Relaxed structures from a DFT study of these cases:
- bis(ethylcyclopentadienyl)ruthenium adsorbed on a full inhibitor layer of 1,3-diisopropylimidazol-2-ylidene (bound by IiPr → IiPr*; 1.3 per nm²) on bare Cu(111)
- the reaction Ru(EtCp)2 → C14H17Ru* + H* (by C-H scission; Ru(EtCp)2 = bis(ethylcyclopentadienyl)ruthenium) at a full inhibitor layer of 1,3-diisopropylimidazol-2-ylidene (bound by IiPr → IiPr*; 1.3 per nm²) on bare Cu(111)
- the reaction Ru(EtCp)2 → Ru(EtCp)* + EtCp* (Ru(EtCp)2 = bis(ethylcyclopentadienyl)ruthenium) at a full inhibitor layer of 1,3-diisopropylimidazol-2-ylidene (bound by IiPr → IiPr*; 1.3 per nm²) on bare Cu(111)
- bis(ethylcyclopentadienyl)ruthenium adsorbed on a full inhibitor layer of 1,3-diisopropylimidazol-2-ylidene (bound by IiPr → IiPr*; 1.3 per nm²), less one molecule per cell, on bare Cu(111)
- the reaction Ru(EtCp)2 → Ru(EtCp)* + EtCp* (Ru(EtCp)2 = bis(ethylcyclopentadienyl)ruthenium) at a full inhibitor layer of 1,3-diisopropylimidazol-2-ylidene (bound by IiPr → IiPr*; 1.3 per nm²), less one molecule per cell, on bare Cu(111)

They can include metastable forms and reference structures, such as a clean host or a free molecule. Learned potentials proposed many of the starting structures, and made any amorphous part.

A slab (C32Cu108H50N4Ru), relaxed in r2SCAN+rVV10 with the first 54 atoms held:
195
Lattice="13.0813 0 0 -6.5407 11.3288 0 0 0 30" pbc="T T F"
Cu 2.907 0 6
Cu 7.267 0 6
Cu 11.628 0 6
Cu 0.727 1.259 6
Cu 5.087 1.259 6
Cu 9.448 1.259 6
Cu -1.454 2.518 6
Cu 2.907 2.518 6
Cu 7.267 2.518 6
Cu 0.727 3.776 6
Cu 5.087 3.776 6
Cu 9.448 3.776 6
Cu -1.454 5.035 6
Cu 2.907 5.035 6
Cu 7.267 5.035 6
Cu -3.634 6.294 6
Cu 0.727 6.294 6
Cu 5.087 6.294 6
Cu -1.454 7.553 6
Cu 2.907 7.553 6
Cu 7.267 7.553 6
Cu -3.634 8.811 6
Cu 0.727 8.811 6
Cu 5.087 8.811 6
Cu -5.814 10.07 6
Cu -1.453 10.07 6
Cu 2.907 10.07 6
Cu 1.454 0 8.056
Cu 5.814 0 8.056
Cu 10.174 0 8.056
Cu -0.727 1.259 8.056
Cu 3.634 1.259 8.056
Cu 7.994 1.259 8.056
Cu 1.454 2.518 8.056
Cu 5.814 2.518 8.056
Cu 10.174 2.518 8.056
Cu -0.727 3.776 8.056
Cu 3.634 3.776 8.056
Cu 7.994 3.776 8.056
Cu -2.907 5.035 8.056
Cu 1.454 5.035 8.056
Cu 5.814 5.035 8.056
Cu -0.727 6.294 8.056
Cu 3.634 6.294 8.056
Cu 7.994 6.294 8.056
Cu -2.907 7.553 8.056
Cu 1.454 7.553 8.056
Cu 5.814 7.553 8.056
Cu -5.087 8.811 8.056
Cu -0.727 8.811 8.056
Cu 3.634 8.811 8.056
Cu -2.907 10.07 8.056
Cu 1.454 10.07 8.056
Cu 5.814 10.07 8.056
Cu 8.717 0.023 10.12
Cu 2.179 1.234 10.093
Cu 6.519 1.255 10.095
Cu -0.002 2.506 10.107
Cu 4.356 2.494 10.083
Cu 8.737 2.48 10.123
Cu 2.162 3.743 10.118
Cu 6.541 3.77 10.077
Cu 10.902 3.772 10.105
Cu 4.343 5.022 10.071
Cu 8.708 5.019 10.077
Cu -2.194 6.276 10.096
Cu 2.151 6.281 10.098
Cu 6.549 6.308 10.149
Cu -0.005 7.53 10.1
Cu 4.354 7.542 10.072
Cu 8.686 7.543 10.104
Cu -2.184 8.813 10.083
Cu 2.165 8.81 10.067
Cu 6.549 8.764 10.134
Cu -4.373 10.076 10.096
Cu -0.024 10.067 10.091
Cu 4.361 10.061 10.078
Cu -2.185 11.313 10.102
Cu 6.525 11.311 10.074
Cu 10.866 1.25 10.151
Cu -0.002 5.013 10.16
Cu 7.279 0.006 12.1
Cu 0.735 1.176 12.096
Cu 2.944 2.45 12.142
Cu 7.279 2.509 12.089
Cu 11.626 2.494 12.119
Cu 5.08 3.762 12.07
Cu 9.414 3.769 12.094
Cu 2.902 5.012 12.094
Cu 7.244 5.012 12.125
Cu 5.034 6.275 12.092
Cu 9.362 6.295 12.094
Cu -1.489 7.576 12.08
Cu 2.907 7.567 12.081
Cu -3.671 8.781 12.058
Cu 0.721 8.839 12.088
Cu 5.066 8.793 12.105
Cu 7.239 10.021 12.108
Cu 2.898 10.088 12.05
Cu 5.092 11.311 12.119
Cu 5.086 1.239 12.172
Cu 0.764 3.683 12.209
Cu -1.509 5.044 12.161
Cu 0.734 6.334 12.2
Cu -1.464 10.059 12.248
Cu -3.61 11.303 12.189
Cu 9.483 1.303 12.733
Cu 7.116 7.479 12.752
H 3.411 10.207 13.937
H -3.88 8.372 13.99
H -3.875 10.689 14.241
C -0.645 3.97 14.309
C -1.056 5.33 14.263
C 0.125 6.139 14.344
Ru 4.375 0.141 14.446
H 7.257 0.154 14.371
H 5.992 2.515 14.398
H -1.283 3.103 14.442
C 0.773 3.911 14.417
H 5.531 4.61 14.352
C 1.235 5.266 14.423
H -2.064 5.691 14.398
H 0.141 7.207 14.515
H 9.9 3.804 14.593
H 2.261 5.574 14.566
H 4.41 6.784 14.58
H 0.99 1.81 14.686
H 2.509 2.652 14.677
H 7.506 3.913 14.653
C 9.535 1.24 14.769
C 6.998 7.394 14.779
H 1.329 9.327 14.84
H 2.583 8.105 14.867
H -5.348 10.258 14.894
C 6.414 0.405 14.996
C 5.744 1.669 15.017
C 1.474 2.734 15.027
H 3.924 4.377 15.025
H 5.131 8.954 15.028
C 3.323 10.102 15.032
C -3.942 8.645 15.059
H -1.823 8.624 15.107
C -4.291 10.121 15.149
C 4.908 4.803 15.228
C 2.272 9.05 15.316
H 5.364 10.669 15.322
H 8.161 5.358 15.403
N 9.453 0.085 15.497
C 8.055 4.283 15.518
C 4.799 6.288 15.481
C 4.718 9.816 15.548
C 9.419 3.651 15.564
N 8.02 7.86 15.558
N 9.314 2.2 15.722
N 6.128 6.879 15.716
H -2.567 7.131 15.699
C -2.643 8.216 15.7
C 4.734 1.613 16.029
C -0.722 10.904 15.995
H 5.334 4.302 16.099
H -4.108 10.561 16.125
H 4.065 2.407 16.317
H -0.418 9.902 16.257
H 7.495 4.071 16.432
H 2.858 6.3 16.405
H 2.107 8.892 16.385
H -2.623 5.28 16.512
C 4.797 0.329 16.645
C 1.432 2.802 16.556
H 4.736 9.638 16.628
C 10.259 4.228 16.699
C 3.886 6.535 16.678
H -2.536 8.571 16.726
C 9.156 0.313 16.817
H -1.864 3.717 16.796
H 0.401 2.871 16.912
H 1.969 3.68 16.927
C 7.811 7.643 16.897
C 9.058 1.65 16.959
H 1.882 1.91 16.999
C 6.619 7.017 16.995
H 3.92 7.567 17.021
H 4.152 5.877 17.509
H 2.504 10.848 17.533
H 9.724 4.166 17.649
H -4.567 7.945 17.652
H 3.022 0.298 17.841
H 8.83 2.245 17.824
H 6.095 6.663 17.862
C -2.486 11.267 17.881
H -2.532 10.179 17.969
C 4.736 0.519 19.124
H 4.756 1.609 19.074
H 5.768 0.17 19.197
H 4.208 0.228 20.034

A slab (C18Cu108H32N4), relaxed in r2SCAN+rVV10 with the first 54 atoms held:
162
Lattice="13.0813 0 0 -6.5407 11.3288 0 0 0 25" pbc="T T F"
Cu 2.907 0 6
Cu 7.267 0 6
Cu 11.628 0 6
Cu 0.727 1.259 6
Cu 5.087 1.259 6
Cu 9.448 1.259 6
Cu -1.454 2.518 6
Cu 2.907 2.518 6
Cu 7.267 2.518 6
Cu 0.727 3.776 6
Cu 5.087 3.776 6
Cu 9.448 3.776 6
Cu -1.454 5.035 6
Cu 2.907 5.035 6
Cu 7.267 5.035 6
Cu -3.634 6.294 6
Cu 0.727 6.294 6
Cu 5.087 6.294 6
Cu -1.454 7.553 6
Cu 2.907 7.553 6
Cu 7.267 7.553 6
Cu -3.634 8.811 6
Cu 0.727 8.811 6
Cu 5.087 8.811 6
Cu -5.814 10.07 6
Cu -1.453 10.07 6
Cu 2.907 10.07 6
Cu 1.454 0 8.056
Cu 5.814 0 8.056
Cu 10.174 0 8.056
Cu -0.727 1.259 8.056
Cu 3.634 1.259 8.056
Cu 7.994 1.259 8.056
Cu 1.454 2.518 8.056
Cu 5.814 2.518 8.056
Cu 10.174 2.518 8.056
Cu -0.727 3.776 8.056
Cu 3.634 3.776 8.056
Cu 7.994 3.776 8.056
Cu -2.907 5.035 8.056
Cu 1.454 5.035 8.056
Cu 5.814 5.035 8.056
Cu -0.727 6.294 8.056
Cu 3.634 6.294 8.056
Cu 7.994 6.294 8.056
Cu -2.907 7.553 8.056
Cu 1.454 7.553 8.056
Cu 5.814 7.553 8.056
Cu -5.087 8.811 8.056
Cu -0.727 8.811 8.056
Cu 3.634 8.811 8.056
Cu -2.907 10.07 8.056
Cu 1.454 10.07 8.056
Cu 5.814 10.07 8.056
Cu 8.728 0.014 10.141
Cu 2.169 1.248 10.089
Cu 6.529 1.251 10.092
Cu -0.006 2.505 10.085
Cu 4.345 2.495 10.084
Cu 8.725 2.473 10.146
Cu 2.175 3.762 10.091
Cu 6.536 3.761 10.085
Cu 10.893 3.764 10.082
Cu -0.003 5.025 10.089
Cu 4.352 5.022 10.08
Cu 8.711 5.027 10.083
Cu -2.2 6.29 10.089
Cu 2.169 6.283 10.095
Cu 6.542 6.305 10.14
Cu -0.013 7.534 10.088
Cu 4.349 7.549 10.091
Cu 8.675 7.537 10.144
Cu -2.189 8.797 10.087
Cu 2.168 8.805 10.085
Cu -4.375 10.058 10.086
Cu -0.006 10.058 10.083
Cu 4.362 10.059 10.095
Cu -2.187 11.314 10.089
Cu 6.524 11.32 10.092
Cu 10.861 1.243 10.15
Cu 6.543 8.766 10.153
Cu 0.721 1.246 12.132
Cu 5.066 1.24 12.142
Cu -1.437 2.511 12.09
Cu 2.893 2.499 12.143
Cu 7.243 2.494 12.14
Cu 5.061 3.744 12.089
Cu 0.726 3.766 12.128
Cu 9.435 3.779 12.088
Cu -1.449 5.043 12.096
Cu 2.885 5.014 12.128
Cu 7.265 4.996 12.094
Cu 0.715 6.283 12.148
Cu 5.039 6.279 12.084
Cu 9.437 6.279 12.138
Cu -1.465 7.542 12.138
Cu 2.88 7.537 12.134
Cu -3.637 8.799 12.093
Cu 0.706 8.786 12.106
Cu 5.064 8.791 12.148
Cu 2.907 10.047 12.1
Cu -1.466 10.054 12.13
Cu 7.25 10.063 12.105
Cu -3.639 11.326 12.112
Cu 0.697 11.316 12.092
Cu 5.081 11.305 12.148
Cu 9.456 1.274 12.575
Cu 7.234 7.506 12.577
H 5.817 5.311 13.947
H 10.836 3.484 13.952
H -4.566 9.521 14
H 1.597 10.595 13.989
C 9.443 1.4 14.577
C 7.218 7.393 14.581
C 5.783 5.348 15.05
C 10.828 3.477 15.055
H 3.676 4.93 15.054
H 9.263 4.974 15.139
H -2.178 5.612 15.13
H 4.065 6.653 15.099
C -4.566 9.499 15.102
C 1.626 10.607 15.093
H 6.177 0.098 15.239
H 1.656 0.284 15.201
H -0.46 2.266 15.163
H 5.618 3.223 15.189
H 7.285 3.79 15.224
H -0.18 4.008 15.165
H 2.011 8.501 15.19
H -2.599 8.61 15.197
H 3.475 9.492 15.153
H -0.28 9.666 15.187
H -2.624 10.374 15.162
H 6.701 10.673 15.233
N 8.816 0.541 15.439
N 9.949 2.36 15.414
N 6.685 6.445 15.415
N 7.835 8.252 15.448
C -0.836 3.22 15.541
C 10.272 4.811 15.522
C 4.361 5.671 15.477
C 6.273 4.008 15.574
C 2.462 9.427 15.556
C -3.124 9.493 15.57
C 0.197 10.56 15.592
C -5.349 10.705 15.594
H -0.787 3.218 16.634
H -2.822 4.893 16.613
H 4.261 5.66 16.566
H 2.514 9.381 16.648
C 8.928 0.954 16.746
C 9.642 2.1 16.731
H 6.254 3.964 16.667
C 6.965 6.714 16.735
H -3.046 9.525 16.661
H 0.142 10.515 16.684
H -5.352 10.762 16.687
C 7.691 7.853 16.756
H 9.954 2.743 17.533
H 6.627 6.081 17.536
H 8.499 0.404 17.563
H 8.108 8.407 17.577

A slab (C32Cu108H50N4Ru), relaxed in r2SCAN+rVV10 with the first 54 atoms held:
195
Lattice="13.0813 0 0 -6.5407 11.3288 0 0 0 30" pbc="T T F"
Cu 2.907 0 6
Cu 7.267 0 6
Cu 11.628 0 6
Cu 0.727 1.259 6
Cu 5.087 1.259 6
Cu 9.448 1.259 6
Cu -1.454 2.518 6
Cu 2.907 2.518 6
Cu 7.267 2.518 6
Cu 0.727 3.776 6
Cu 5.087 3.776 6
Cu 9.448 3.776 6
Cu -1.454 5.035 6
Cu 2.907 5.035 6
Cu 7.267 5.035 6
Cu -3.634 6.294 6
Cu 0.727 6.294 6
Cu 5.087 6.294 6
Cu -1.454 7.553 6
Cu 2.907 7.553 6
Cu 7.267 7.553 6
Cu -3.634 8.811 6
Cu 0.727 8.811 6
Cu 5.087 8.811 6
Cu -5.814 10.07 6
Cu -1.453 10.07 6
Cu 2.907 10.07 6
Cu 1.454 0 8.056
Cu 5.814 0 8.056
Cu 10.174 0 8.056
Cu -0.727 1.259 8.056
Cu 3.634 1.259 8.056
Cu 7.994 1.259 8.056
Cu 1.454 2.518 8.056
Cu 5.814 2.518 8.056
Cu 10.174 2.518 8.056
Cu -0.727 3.776 8.056
Cu 3.634 3.776 8.056
Cu 7.994 3.776 8.056
Cu -2.907 5.035 8.056
Cu 1.454 5.035 8.056
Cu 5.814 5.035 8.056
Cu -0.727 6.294 8.056
Cu 3.634 6.294 8.056
Cu 7.994 6.294 8.056
Cu -2.907 7.553 8.056
Cu 1.454 7.553 8.056
Cu 5.814 7.553 8.056
Cu -5.087 8.811 8.056
Cu -0.727 8.811 8.056
Cu 3.634 8.811 8.056
Cu -2.907 10.07 8.056
Cu 1.454 10.07 8.056
Cu 5.814 10.07 8.056
Cu 2.175 1.244 10.078
Cu 6.539 1.245 10.079
Cu 10.859 1.226 10.12
Cu -0.003 2.499 10.058
Cu 4.353 2.512 10.079
Cu 8.735 2.47 10.14
Cu 2.19 3.784 10.098
Cu 6.533 3.772 10.081
Cu 10.889 3.767 10.067
Cu -0.005 5.028 10.079
Cu 4.352 5.038 10.063
Cu 8.716 5.027 10.078
Cu -2.196 6.289 10.083
Cu 2.192 6.299 10.15
Cu 6.539 6.315 10.143
Cu -0.002 7.54 10.088
Cu -2.196 8.797 10.086
Cu 2.188 8.777 10.14
Cu -4.376 10.049 10.095
Cu 4.35 10.039 10.103
Cu -0.004 10.052 10.079
Cu -2.188 11.31 10.076
Cu 6.522 11.307 10.084
Cu 4.328 7.538 10.153
Cu 8.685 7.541 10.152
Cu 6.54 8.765 10.154
Cu 2.192 11.326 10.154
Cu 11.614 2.499 12.015
Cu 0.713 1.239 12.089
Cu 5.059 1.242 12.09
Cu 2.878 2.475 12.115
Cu 7.231 2.509 12.093
Cu 0.717 3.757 12.084
Cu 5.065 3.752 12.111
Cu 9.438 3.769 12.103
Cu -1.467 5.02 12.101
Cu 7.296 5.023 12.077
Cu -3.619 6.275 12.133
Cu 0.695 6.259 12.112
Cu 5.101 6.274 12.134
Cu -1.474 7.54 12.107
Cu -3.62 8.812 12.135
Cu 0.695 8.807 12.107
Cu -1.472 10.058 12.12
Cu 7.26 10.06 12.116
Cu -3.642 11.316 12.114
Cu 0.694 11.302 12.088
Cu 5.066 11.299 12.12
Cu 2.894 5.008 12.199
Cu 5.105 8.783 12.154
Cu 2.909 10.054 12.155
Cu 2.858 7.53 12.43
Cu 9.375 1.26 12.589
Cu 7.351 7.556 12.72
H 4.386 4.977 13.035
H 11.329 2.636 13.855
H 6.2 5.688 14.233
H 0.607 11.188 14.19
H 0.239 6.608 14.321
H -5.596 10.146 14.324
H 8.473 4.68 14.42
C 2.893 7.458 14.393
H 6.44 2.223 14.509
H 0.018 8.327 14.498
C 9.312 1.347 14.601
H 0.471 2.147 14.588
H 1.604 3.756 14.658
C 8.014 7.573 14.665
H 12.569 0.715 14.847
H 4.225 3.498 14.802
H 5.1 7.537 14.763
H 5.134 1.11 14.905
C 11.49 2.551 14.943
H -3.249 10.879 14.867
H 6.115 4.135 15.05
C 0.366 7.432 15.043
H -0.597 4.429 15.087
H -2.346 4.571 15.113
C 6.494 5.147 15.132
C 7.098 0.29 15.204
C 6.126 1.45 15.215
C -0.348 1.739 15.181
C 4.098 7.583 15.17
H 2.065 0.725 15.331
C 7.988 5.123 15.305
C -5.168 10.015 15.329
N 10.31 1.829 15.403
N 8.448 6.515 15.432
C 1.816 7.559 15.352
N -4.598 8.66 15.359
N 8.457 0.76 15.499
C -1.51 3.968 15.47
C -4.087 11.058 15.547
C 3.6 3.794 15.63
C 2.183 3.911 15.557
H -0.803 10.089 15.763
H -1.551 6.993 15.882
H 6.021 5.639 15.983
Ru 2.988 5.876 16.041
H 5.949 9.442 16.037
H -0.045 1.752 16.232
H 6.045 1.881 16.218
C -0.54 7.183 16.232
C 0.109 10.537 16.162
H 0.863 9.759 16.264
H 7.945 3.294 16.372
C 6.8 10.033 16.379
C 8.312 4.305 16.541
C -3.909 6.942 16.52
C 3.786 7.836 16.542
C -3.881 8.286 16.471
H -1.475 3.999 16.563
H 6.456 11.039 16.587
H -3.72 11.067 16.577
C 10.116 1.502 16.723
C 2.365 7.831 16.656
C 8.942 0.835 16.785
H 9.372 4.229 16.764
C 1.709 4.315 16.841
H -0.196 6.323 16.807
H -0.579 8.04 16.909
C 4.004 4.14 16.951
H 0.682 4.473 17.129
H -3.428 8.999 17.135
H -0.13 10.944 17.148
H -3.461 6.268 17.224
H 5.014 4.148 17.333
H 4.491 8.003 17.344
H 7.166 9.604 17.315
H 7.793 4.71 17.415
H 10.815 1.772 17.494
H 8.421 0.414 17.626
H 1.801 7.978 17.568
C 2.838 4.48 17.708
C 2.789 4.811 19.164
H 1.918 5.443 19.362
H 3.67 5.401 19.434
H 1.846 2.954 19.78
H 3.605 2.926 19.868
C 2.725 3.551 20.031
H 2.676 3.8 21.093

A slab (C32Cu108H50N4Ru), relaxed in r2SCAN+rVV10 with the first 54 atoms held:
195
Lattice="13.0813 0 0 -6.5407 11.3288 0 0 0 30" pbc="T T F"
Cu 2.907 0 6
Cu 7.267 0 6
Cu 11.628 0 6
Cu 0.727 1.259 6
Cu 5.087 1.259 6
Cu 9.448 1.259 6
Cu -1.454 2.518 6
Cu 2.907 2.518 6
Cu 7.267 2.518 6
Cu 0.727 3.776 6
Cu 5.087 3.776 6
Cu 9.448 3.776 6
Cu -1.454 5.035 6
Cu 2.907 5.035 6
Cu 7.267 5.035 6
Cu -3.634 6.294 6
Cu 0.727 6.294 6
Cu 5.087 6.294 6
Cu -1.454 7.553 6
Cu 2.907 7.553 6
Cu 7.267 7.553 6
Cu -3.634 8.811 6
Cu 0.727 8.811 6
Cu 5.087 8.811 6
Cu -5.814 10.07 6
Cu -1.453 10.07 6
Cu 2.907 10.07 6
Cu 1.454 0 8.056
Cu 5.814 0 8.056
Cu 10.174 0 8.056
Cu -0.727 1.259 8.056
Cu 3.634 1.259 8.056
Cu 7.994 1.259 8.056
Cu 1.454 2.518 8.056
Cu 5.814 2.518 8.056
Cu 10.174 2.518 8.056
Cu -0.727 3.776 8.056
Cu 3.634 3.776 8.056
Cu 7.994 3.776 8.056
Cu -2.907 5.035 8.056
Cu 1.454 5.035 8.056
Cu 5.814 5.035 8.056
Cu -0.727 6.294 8.056
Cu 3.634 6.294 8.056
Cu 7.994 6.294 8.056
Cu -2.907 7.553 8.056
Cu 1.454 7.553 8.056
Cu 5.814 7.553 8.056
Cu -5.087 8.811 8.056
Cu -0.727 8.811 8.056
Cu 3.634 8.811 8.056
Cu -2.907 10.07 8.056
Cu 1.454 10.07 8.056
Cu 5.814 10.07 8.056
Cu 8.729 0.002 10.144
Cu 6.532 1.247 10.078
Cu 10.86 1.227 10.123
Cu 2.19 1.271 10.102
Cu 0.002 2.502 10.063
Cu 4.349 2.505 10.067
Cu 8.73 2.472 10.138
Cu 2.192 3.802 10.13
Cu 6.514 3.763 10.087
Cu 10.888 3.765 10.064
Cu -0.005 5.024 10.078
Cu 4.34 5.037 10.105
Cu 8.718 5.022 10.077
Cu -2.195 6.289 10.083
Cu 6.549 6.307 10.113
Cu -0.004 7.537 10.08
Cu 4.334 7.548 10.112
Cu -2.197 8.8 10.083
Cu 2.186 8.772 10.129
Cu 6.547 8.764 10.148
Cu 4.355 10.043 10.094
Cu -4.373 10.055 10.092
Cu -0.009 10.056 10.07
Cu -2.192 11.317 10.083
Cu 6.529 11.308 10.083
Cu 2.196 6.268 10.151
Cu 8.686 7.538 10.154
Cu 11.607 2.503 12.02
Cu 0.724 1.242 12.081
Cu 5.065 1.231 12.104
Cu 7.229 2.496 12.093
Cu 0.7 3.768 12.097
Cu 5.046 3.769 12.116
Cu 9.435 3.764 12.103
Cu -1.478 5.016 12.101
Cu 7.268 5.012 12.051
Cu 0.68 6.266 12.088
Cu 5.134 6.312 12.063
Cu 9.461 6.267 12.134
Cu -1.479 7.546 12.107
Cu -3.628 8.81 12.132
Cu 0.697 8.809 12.086
Cu 5.107 8.795 12.148
Cu 2.908 10.039 12.135
Cu 7.266 10.041 12.116
Cu -1.479 10.054 12.12
Cu -3.645 11.326 12.121
Cu 0.69 11.306 12.077
Cu 5.072 11.295 12.109
Cu 2.883 2.527 12.172
Cu 2.882 7.514 12.294
Cu 9.379 1.243 12.574
Cu 2.869 5.108 12.658
Cu 7.354 7.49 12.737
H 3.69 3.665 13.127
H 11.376 2.52 13.887
H 6.417 5.204 14.035
H 6.967 0.381 14.125
C 2.899 6.575 14.193
H 0.033 7.552 14.335
H -5.619 9.888 14.328
H 0.484 1.834 14.429
H 8.792 4.46 14.449
H 0.188 5.825 14.396
H 5.127 6.765 14.476
C 9.348 1.229 14.588
H 12.548 0.439 14.738
H 6.533 3.578 14.689
C 7.981 7.322 14.692
H 1.297 9.451 14.717
H 1.92 2.931 14.943
C 6.708 4.63 14.921
C 4.136 6.86 14.898
C 11.569 2.329 14.956
C 0.389 6.734 14.98
H -0.442 9.591 15.038
H -3.275 10.584 14.968
C -0.302 1.447 15.082
H 4.545 2.961 15.127
C 7.152 0.112 15.178
C 1.858 6.862 15.176
H 2.038 0.459 15.325
H -0.365 4.077 15.306
H -2.096 4.385 15.285
C 8.157 4.829 15.271
C -5.226 9.76 15.349
C 0.547 9.944 15.34
N 10.376 1.623 15.399
N -4.657 8.409 15.399
N 8.498 0.61 15.465
N 8.441 6.264 15.451
C -1.332 3.678 15.611
C -4.145 10.797 15.596
H 5.122 0.598 15.65
H 6.056 4.948 15.735
C 2.461 3.243 15.821
C 3.881 3.273 15.914
C 6.118 0.818 16.036
H 6.252 1.897 16.02
H -1.484 6.578 16.012
H 5.873 9.179 15.972
H 0.08 1.423 16.106
Ru 3.098 5.31 16.05
C 3.872 7.345 16.209
C -0.434 6.727 16.255
H 8.144 3.016 16.373
C 2.462 7.355 16.377
H 0.717 9.66 16.382
C 6.703 9.775 16.355
C 8.439 4.049 16.545
C 9.165 6.703 16.537
C -3.926 8.048 16.503
H 6.341 10.778 16.548
H -3.836 10.836 16.644
C 9.015 0.569 16.74
C 10.206 1.207 16.697
H -1.34 3.61 16.704
H 9.484 4.038 16.842
H -0.359 7.678 16.788
H -0.108 5.935 16.932
H 4.605 7.645 16.943
C 1.926 3.754 17.04
H 6.16 0.482 17.077
C 4.225 3.809 17.189
H -3.453 6.039 17.24
H -3.492 8.766 17.175
H 0.88 3.857 17.28
H 1.936 7.672 17.265
H 7.033 9.346 17.304
H 7.838 4.438 17.371
H 10.927 1.408 17.469
H 8.493 0.109 17.56
H 5.223 3.955 17.577
C 3.017 4.122 17.892
H 1.443 6.158 18.962
C 2.935 4.628 19.298
H 3.772 5.311 19.474
H 0.777 4.635 19.55
C 1.623 5.321 19.638
H 3.084 3.784 19.984
H 1.635 5.699 20.662

A slab (C18Cu108H32N4), relaxed in r2SCAN+rVV10 with the first 54 atoms held:
162
Lattice="13.0813 0 0 -6.5407 11.3288 0 0 0 25" pbc="T T F"
Cu 2.907 0 6
Cu 7.267 0 6
Cu 11.628 0 6
Cu 0.727 1.259 6
Cu 5.087 1.259 6
Cu 9.448 1.259 6
Cu -1.454 2.518 6
Cu 2.907 2.518 6
Cu 7.267 2.518 6
Cu 0.727 3.776 6
Cu 5.087 3.776 6
Cu 9.448 3.776 6
Cu -1.454 5.035 6
Cu 2.907 5.035 6
Cu 7.267 5.035 6
Cu -3.634 6.294 6
Cu 0.727 6.294 6
Cu 5.087 6.294 6
Cu -1.454 7.553 6
Cu 2.907 7.553 6
Cu 7.267 7.553 6
Cu -3.634 8.811 6
Cu 0.727 8.811 6
Cu 5.087 8.811 6
Cu -5.814 10.07 6
Cu -1.453 10.07 6
Cu 2.907 10.07 6
Cu 1.454 0 8.056
Cu 5.814 0 8.056
Cu 10.174 0 8.056
Cu -0.727 1.259 8.056
Cu 3.634 1.259 8.056
Cu 7.994 1.259 8.056
Cu 1.454 2.518 8.056
Cu 5.814 2.518 8.056
Cu 10.174 2.518 8.056
Cu -0.727 3.776 8.056
Cu 3.634 3.776 8.056
Cu 7.994 3.776 8.056
Cu -2.907 5.035 8.056
Cu 1.454 5.035 8.056
Cu 5.814 5.035 8.056
Cu -0.727 6.294 8.056
Cu 3.634 6.294 8.056
Cu 7.994 6.294 8.056
Cu -2.907 7.553 8.056
Cu 1.454 7.553 8.056
Cu 5.814 7.553 8.056
Cu -5.087 8.811 8.056
Cu -0.727 8.811 8.056
Cu 3.634 8.811 8.056
Cu -2.907 10.07 8.056
Cu 1.454 10.07 8.056
Cu 5.814 10.07 8.056
Cu 8.73 0.012 10.141
Cu 2.172 1.246 10.089
Cu 6.532 1.25 10.092
Cu 10.861 1.24 10.149
Cu -0.004 2.503 10.084
Cu 4.346 2.494 10.085
Cu 8.726 2.474 10.147
Cu 2.176 3.759 10.092
Cu 6.538 3.759 10.084
Cu 10.895 3.762 10.082
Cu -0.002 5.022 10.088
Cu 4.353 5.019 10.081
Cu 8.715 5.026 10.083
Cu -2.198 6.289 10.09
Cu 2.171 6.281 10.095
Cu 6.543 6.303 10.137
Cu -0.011 7.532 10.089
Cu 4.35 7.547 10.091
Cu 8.676 7.535 10.149
Cu -2.188 8.795 10.087
Cu 2.17 8.803 10.086
Cu -4.372 10.055 10.086
Cu -0.004 10.056 10.083
Cu 4.363 10.057 10.097
Cu -2.185 11.312 10.088
Cu 6.525 11.318 10.091
Cu 6.544 8.766 10.152
Cu 0.724 1.245 12.129
Cu 5.071 1.238 12.141
Cu -1.436 2.508 12.088
Cu 2.896 2.497 12.146
Cu 7.249 2.491 12.141
Cu 5.065 3.742 12.091
Cu 0.728 3.764 12.129
Cu 9.44 3.778 12.093
Cu -1.448 5.04 12.095
Cu 2.886 5.012 12.13
Cu 7.27 4.996 12.09
Cu 0.716 6.279 12.145
Cu 5.044 6.277 12.085
Cu 9.441 6.277 12.144
Cu -1.462 7.539 12.141
Cu 2.884 7.533 12.133
Cu -3.633 8.796 12.097
Cu 0.709 8.784 12.108
Cu 5.066 8.789 12.149
Cu 2.909 10.045 12.101
Cu -1.464 10.051 12.127
Cu 7.255 10.062 12.102
Cu -3.635 11.325 12.111
Cu 0.701 11.316 12.094
Cu 5.085 11.304 12.147
Cu 9.463 1.271 12.579
Cu 7.23 7.505 12.58
H 5.829 5.298 13.947
H 10.872 3.458 13.958
H -4.641 9.559 14.004
H 1.642 10.561 14
C 9.468 1.375 14.583
C 7.207 7.392 14.583
H -0.443 2.188 15.146
C 10.877 3.438 15.06
H 7.398 3.796 15.09
H -0.115 3.922 15.138
H 3.765 4.76 15.148
C 5.838 5.301 15.051
C -4.642 9.537 15.107
C 1.647 10.583 15.102
H 6.207 0.11 15.207
H 1.51 0.311 15.23
H 5.755 3.168 15.156
H 9.341 4.967 15.176
H -2.084 5.567 15.167
H 4.044 6.502 15.174
H 2 8.474 15.227
H -2.644 8.721 15.187
H 3.479 9.439 15.203
H -0.283 9.675 15.176
H -2.73 10.484 15.178
H 6.589 10.648 15.216
N 8.847 0.514 15.447
N 9.989 2.329 15.42
N 6.705 6.425 15.416
C -0.786 3.152 15.526
C 6.406 3.97 15.512
C 4.419 5.543 15.539
N 7.802 8.266 15.451
C -2.732 4.775 15.55
C 2.459 9.396 15.592
C -3.199 9.58 15.573
C 0.207 10.564 15.578
C -5.472 10.711 15.599
H -0.72 3.15 16.618
H 6.465 3.904 16.602
H -2.738 4.838 16.642
H 4.366 5.529 16.631
C 9.694 2.063 16.738
C 6.988 6.695 16.736
H 2.493 9.36 16.685
H -3.122 9.599 16.664
H 0.138 10.532 16.67
H -5.501 10.75 16.692
C 8.975 0.92 16.755
C 7.68 7.855 16.758
H 10.02 2.7 17.54
H 6.674 6.049 17.536
H 8.549 0.368 17.573
H 8.089 8.415 17.579
